Calculations on V_O with added H near the a-SiO2/a-InGaZnO4 interface (model 2) (at a depth of 3.2 Å in amorphous InGaZnO4 from interface 1) with HSE06 (remark: one site in one model; a nearby site is lower; a lower state of another sort isn't counted; a lower structure may be missing; the passivant doesn't stay bonded at the defect; includes a wider rearrangement of the stack; an unsure charge correction; not checked against measurements) yield an energy released on binding a free H atom, with the Fermi level at the valence-band maximum of amorphous InGaZnO4 of 6.94 eV and a binding energy of H relative to a free H atom (positive if bound), Fermi level at midgap of amorphous InGaZnO4 of 5.63 eV.

Calculations on Y3ReB7 in Cmcm (r2SCAN structure, axes a < c < b) with PBEsol yield a specific Sharvin conductance, (001) plane of 0.192 ×10¹⁵ S/m², a specific Sharvin conductance, (100) plane of 0.239 ×10¹⁵ S/m², a specific Sharvin conductance, (010) plane of 0.176 ×10¹⁵ S/m², a specific Sharvin conductance, (110) plane of 0.238 ×10¹⁵ S/m², a specific Sharvin conductance, (101) plane of 0.235 ×10¹⁵ S/m² and a specific Sharvin conductance, (011) plane of 0.187 ×10¹⁵ S/m².

Calculations on an adsorbed CH3C layer on N-terminated ε-phase TaN(10-11) (cell cross-section 1.12 nm^2) with rev-vdW-DF2 (remark: the surface itself rearranges; lies above a mixture of thinner and denser layers in rev-vdW-DF2) yield a WF at 8.0 per nm² of 3.45 eV and a mean Bader charge per adsorbate at 8.0 per nm² of -0.44 e.

Calculations on an In atom (neighbours O at 2.07, 2.17, 2.17, 2.17 and 2.29 Å; nearest metal Zn at 3.19 Å; 4.63 Å from the defect) at an O vacancy (charge +1; the missing O was bonded to 4 In; nearest metals In at 2.0 Å, In at 2.4 Å, In at 2.6 Å, In at 2.6 Å and Zn at 3.3 Å) in a-In–Ga–Zn–O with cation ratio In:Ga:Zn = 5:1:3 with LAK on r2SCAN geometries (remark: not checked against measurements; a learned potential made the glass; it may ionize in a larger cell; the isotropic part lacks core polarization) yield a ¹¹⁵In Fermi contact hyperfine coupling of 127 MHz, a principal ¹¹⁵In hyperfine coupling constant of least magnitude of 122 MHz, a second-strongest principal hyperfine coupling to the indium-115 nucleus of 123 MHz and a principal ¹¹⁵In hyperfine coupling constant of greatest magnitude of 134 MHz.

With rev-vdW-DF2, we obtain for the surface reaction SiBr2N(CH3)2_ads → N(CH3)2_ads + SiBr2_ads on tetragonal MoSi2(112), Si termination (remark: this method missed its lab check) a forward activation barrier from the adsorbed reactant of 0.29 eV.

Calculations on the band of the antisymmetric N-H stretch of NH2 bonded to Si (the higher in wavenumber of 2 such; one mode per cell) at the reacting site after the step N-H* + MoO2Cl2 → N-MoO2Cl* + HCl on NH2/H-terminated Si(100)-(2×1) (one of each per dimer, all NH2 on the same side of the dimer row) (supercell cross-section 1.2 nm²) with rev-vdW-DF2 (remark: the product may have lower forms) yield a harmonic wavenumber of 3477 cm^-1.

Calculations on gaseous TeI2 (name: tellurium diiodide) with ωB97X-D3(BJ) yield a zero-point vibrational energy of 0.033 eV.

Calculations on the removal of one hydrogen atom from an isolated RuH4 molecule to leave RuH3 with r2SCAN-D4//ωB97X-D3(BJ) (remark: not checked against measurements) yield a BDE(0 K) of 2.87 eV.

Calculations on an O atom (bonded to 4 Zn; 3.30 Å from the defect) at an O vacancy holding one H (charge -1; as H on metal; the missing O was bonded to 1 Ga and 3 Zn; nearest metals Ga at 1.8 Å, Zn at 1.9 Å, Zn at 2.2 Å, Zn at 2.6 Å and Zn at 3.3 Å) in a-In–Ga–Zn–O with cation ratio In:Ga:Zn = 1:3:6 with r²SCAN (remark: such values missed their lab check; a learned potential made the glass; metals trap two of the electrons, and in HSE06 such forms are almost never as stable as charge +1) yield a ¹⁷O quadrupole coupling constant (C_Q) of -1.46 MHz and a quadrupolar asymmetry parameter ηQ of 0.68.

Calculations on Mo_i in monoclinic hafnium(IV) oxide (charge +2, spin 1, about Ci symmetry, nucleus: Hf with 7 O at 2.03 to 2.25 Å, 3.3 Å from the atom with the most spin, mean of 2 alike) with HSE06 (remark: the ground state is unsure) yield a ∫(ρ↑ − ρ↓) dV over the atom's Voronoi cell of 0.000 electrons.

Calculations on gaseous Si(CH2SiMe3)F3⁻ (doublet, anion of: trifluoro(trimethylsilylmethyl)silane) with ωB97X-D3(BJ) (remark: the ion is at best metastable) yield a Hirshfeld charge at the Si center of 0.20 e, a Hirshfeld charge on the trimethylsilylmethyl ligand of -0.32 e, a lowest Hirshfeld partial charge on any F atom of -0.30 e, a highest net charge on an individual fluorine atom from Hirshfeld population analysis of -0.28 e, a Hirshfeld spin population on the central Si atom of 0.66 and a Hirshfeld spin population on the trimethylsilylmethyl ligand of 0.11.

Calculations on the surface reaction CH2C(C)C(CH)CH2* + O* ⟶ CH2C(C)C(C)CH2* + OH* on the Ru(10-15) slab with rev-vdW-DF2 yield a r(C···H) of the scissile bond in the transition structure of 1.45 Å, a H-O bond length in the transition state (forming bond) of 1.31 Å, an abs(ν_imag) at the TS, rigid slab of 1670 cm^-1, a net Bader charge of the adsorbate at the transition state of -1.88 e and a ZPE difference between transition state and initial state of -0.14 eV.

Calculations on substitutional W on an Ga site with added H near the amorphous Al2O3/amorphous InGaZnO4 interface (at a depth of 6.7 Å in amorphous InGaZnO4 from interface 1) with r²SCAN (remark: one site in one model; includes a wider rearrangement of the stack; not checked against measurements) yield an energy to release H to an interstitial site 4.7 Å into amorphous InGaZnO4, Fermi level at the VBM of amorphous InGaZnO4 of -0.46 eV, a H binding energy relative to interstitial H 4.7 Å into a-InGaZnO4, positive if bound, EF at midgap of a-InGaZnO4 of -0.46 eV and a binding energy versus interstitial H 4.7 Å into amorphous InGaZnO4, positive if bound, n-type limit with EF at the a-InGaZnO4 CBM of -0.46 eV.

Calculations on Ag_Ga in GaN (gallium mononitride) (total magnetic moment 1 μB for q = -1 and 0 μB for q = -2, metastable configuration at q = -1) with HISS (remark: such barriers missed their lab check, and real ones can be far lower) yield a classical e⁻ capture barrier (CCD curve crossing, q_initial = -1) of 0.91 eV, a nonradiative electron capture barrier in the Marcus approximation, charge state -1 before capture of 1.00 eV and a hole capture barrier from Marcus theory (initial charge state -2) of 1.29 eV.

Calculations on the reaction Si-O + H2O → Si-OH + H-O of one molecule with one Si-O bond in amorphous SiOₓ with x = 1.75 (modelled as Si40O70) (at one 1.62 Å bond picked as typical, with the attacked Si bonded to 4 O, and the leaving O to 2 Si at an angle of 125° to the bond) with r2SCAN+rVV10 (remark: this method missed its lab check on reaction energies; the glass is a bond-switching model) yield a reaction free energy ΔG (T = 25 °C, p = 1 bar for each gas) of 1.12 eV, a reaction free energy ΔG (T = 400 °C, p = 1 bar for each gas) of 1.74 eV and a reaction free energy ΔG (T = 900 °C, p = 1 bar for each gas) of 2.53 eV.

With r²SCAN, we obtain for the (314) twin boundary in β-Sn (remark: not checked against measurements; r2SCAN puts another bulk phase lower; a lower structure may exist; may depend on the cell's size) an interfacial work of separation of 0.70 J m⁻².